DFT results

Crystal	Method	Remark	Result
Si GB diffusion, Σ13 (431)[-111] symmetric tilt boundary in bcc Mo	r²SCAN	this method missed its lab check	activation energy for diffusion along [-111] (including any defect formation energy) 1.80 eV; activation energy for diffusion along [2-57] (including any defect formation energy) 3.04 eV; activation energy in the easiest direction minus the bulk value -2.44 eV; activation enthalpy of s·δ·D_gb relative to volume diffusion, lowest-energy direction -3.20 eV
grain boundary diffusion of Ru along the Σ5 (210)[001] symmetric tilt grain boundary in fcc Ir	GGA-PBEsol	the same calculation in r2SCAN missed its lab check	activation energy for diffusion along [001] (including any defect formation energy) 3.03 eV; activation energy for diffusion along [1-20] (including any defect formation energy) 3.41 eV
Cu transport along the (11-22)/[1-100] symmetric tilt grain boundary in hexagonal close-packed Ru	RPBE	the same calculation in r2SCAN missed its lab check	activation energy for diffusion along [1-100] (including any defect formation energy) 3.76 eV; activation energy for diffusion along [11-2-3] (including any defect formation energy) 3.22 eV; activation energy in the easiest direction minus the bulk value -1.21 eV; activation enthalpy of s·δ·D_gb relative to volume diffusion, lowest-energy direction -1.45 eV